DFT results

r2SCAN+U shifted to the HSE06 gap run on NiV2O6·4H2O (C2/c, No. 15) finished: refractive index at 589 nm in a direction 29° from the a axis = 1.85, refractive index at 51° from [001] at a wavelength of 589 nm = 1.93, refractive index at 589 nm for light polarized along b = 1.96
r2SCAN shifted to the HSE06 gap with spin–orbit coupling run on LiSr2BiS4 (Imma, No. 74) finished: refractive index along the a axis at 589 nm = 2.97, refractive index at 589 nm for light polarized along b = 2.83, refractive index nc at 589 nm = 3.15
r2SCAN shifted to the HSE06 gap run on K4PaPu3O12 (I4/mmm) finished: real part of the refractive index at 589 nm with the electric field perpendicular to c = 2.16, refractive index nc at 589 nm = 2.37
r2SCAN+U shifted to the HSE06 gap run on V6O11F (Pm, No. 6) finished: refractive index at 30° from [001] at a wavelength of 589 nm = 2.09, refractive index at 589 nm for light polarized along b = 2.59, refractive index at 589 nm in a direction 11° from the a axis = 2.70
r2SCAN+rVV10 shifted to the HSE06 gap run on Na3TlPa2Se6 (C2/m, No. 12) finished: refractive index at 28° from [001] at a wavelength of 589 nm = 2.41, 589 nm refractive index along an indicatrix axis inclined at 20° to b = 2.55, refractive index at 589 nm in a direction 43° from the a axis = 2.86
r2SCAN+rVV10 shifted to the HSE06 gap run on ordered GeTe0.25Se0.75 (R3m, No. 160) finished: real part of the refractive index at 589 nm with the electric field perpendicular to c = 5.57, refractive index nc at 589 nm = 5.17
r2SCAN+rVV10 shifted to the HSE06 gap run on Tl2SiSeS2 (P-1, No. 2) finished: 589 nm refractive index along an indicatrix axis inclined at 27° to b = 2.77, refractive index at 589 nm in a direction 4° from the a axis = 2.85, refractive index at 28° from [001] at a wavelength of 589 nm = 2.99
r2SCAN shifted to the HSE06 gap run on Fr3RbTe2O8 (P-3m1, No. 164) finished: real part of the refractive index at 589 nm with the electric field perpendicular to c = 1.70, refractive index nc at 589 nm = 1.74
r2SCAN+rVV10 shifted to the HSE06 gap run on CH4LiO3P (P21/c, No. 14) finished: refractive index at 31° from [001] at a wavelength of 589 nm = 1.52, refractive index at 589 nm in a direction 38° from the a axis = 1.53, refractive index at 589 nm for light polarized along b = 1.55
r2SCAN shifted to the HSE06 gap run on AgScSnS3 (Pnma) finished: refractive index along the a axis at 589 nm = 3.47, refractive index at 589 nm for light polarized along b = 3.27, refractive index nc at 589 nm = 3.30
r2SCAN shifted to the HSE06 gap with spin–orbit coupling run on Li2Sc2NiPdPb2 (P-4m2, No. 115) finished: real part of the refractive index at 589 nm with the electric field perpendicular to c = 4.67, refractive index nc at 589 nm = 4.41
r2SCAN shifted to the HSE06 gap run on RaAuO2 (C2/m, No. 12) finished: refractive index at 8° from [001] at a wavelength of 589 nm = 2.10, refractive index at 589 nm for light polarized along b = 2.38, refractive index at 589 nm nearly normal to the bc plane = 2.54